Computed values

intermediate in the gas-phase ligand-exchange reaction RuF5 + SiH2I2 → RuF4I + SiH2FI, quartet, with both the old and the new bonds; ωB97X-D3(BJ); distance between the Si and F atoms that become bonded in the reaction 1.64 Å; bond order (Mayer) of the Si–F bond formed on going from reactants to products 0.91